Formula; Symmetry; System; Method; Result
zinc-blende gallium(III) arsenide; -; Cr substitutional on Ga (Cr(Ga)), charge 0, spin 3/2, about C3v symmetry, nucleus: As with 4 Ga at 2.45 Å, 6.14 Å from the atom with the most spin, mean of 3 alike; DFT-HSE06; "⁷⁵As NQCC -3.55 MHz; EFG asymmetry (Vxx − Vyy)/Vzz 0.58; ∫(ρ↑ − ρ↓) dV over the atom's Voronoi cell 0.002 electrons; s-orbital spin population in the atom's PAW sphere 0.001 electrons"
cubic indium(III) phosphide; F-43m; As substitutional on In (As(In)), charge +1, spin 1/2, about Td symmetry, nucleus: As with 4 P at 2.45 to 2.47 Å, part of the defect, 2.45 Å from the atom with the most spin; DD-PBE0 on HSE06 geometries; "⁷⁵As NQCC 0.00 MHz; ∫(ρ↑ − ρ↓) dV over the atom's Voronoi cell 0.064 electrons"